Crystal; Space group; System; Theory; Remark; Result; experiment
GeScSbSe4; -; 2D form, bilayer, parallel stacking, Se over Se; PBE+D3(BJ); -; "unit cell dimension a 3.864 Å; avg. NN distance r_NN 2.673 Å; thickness d from the bottommost to the topmost atom 23.33 Å; vertical separation of the two layer centers 13.42 Å"; -
orthorhombic Ga2AlInSb4; #25; 1:1 superlattice; SevenNet-0 (machine-learned potential); -; compression modulus 41 GPa; -
orthorhombic HfSnGeSiO8; #35; 1:1 superlattice; DFT-PBEsol; -; hole eff. mass (directional harmonic avg.) 1.524 m0; -
orthorhombic Sc4AlInN6; #59; 2:2 superlattice; DFT (LDA); doubtful: it includes the strain energy of another functional's geometry; E_form -1.77 eV atom⁻¹; -
AgCuSn; I4/mmm; -; DFT-PBEsol; -; V/N 17.8 A^3/atom; -
CdInAlS4; -; sheet; PBE+D3(BJ); doubtful; E_vac − E_VBM 5.19 eV; -
WSe2; -; sheet, two layers, turned 180°, Se over Se; HSE06@PBE; doubtful: the step to a band edge, which was taken from another method's bands, may not hold here; conduction band minimum below the vacuum level 3.28 eV; -
defect chalcopyrite mercury gallium sulfide; #82; -; DFT-PBEsol; -; "unit cell dimension a 5.511 Å; length of lattice vector c 10.23 Å; density 5.005 g/cc; avg. NN distance r_NN 2.322 Å; mean interatomic distance between gallium and its 4 nearest neighbouring atoms 2.287 Å"; a = 5.511 Å (chalcopyrite type, XRD), density 5 g/cm³ (defect chalcopyrite)
ordered AlSe0.5S0.5; -; 2D form; PW91; doubtful: it includes the strain energy of another functional's geometry; E_form -0.83 eV atom⁻¹; -
2H-AuAlO2; #194; -; SevenNet-0 (machine-learned potential); -; V/N 11.5 A^3/atom; -
tetragonal RbKNb2O6; #99; 1:1 superlattice; DFT-PBEsol; doubtful; hole eff. mass (directional harmonic avg.) 1.601 m0; -
orthorhombic ordered Ba0.5Sr0.5Cl2; #59; 2:2 superlattice; DFT-PBE; -; "density 3.248 g/cc; avg. NN distance r_NN 3.065 Å; unit cell dimension a 5.116 Å; lattice constant b 7.213 Å; length of lattice vector c 10.16 Å; mean interatomic distance between strontium and its 8 nearest neighbouring atoms 3.074 Å"; -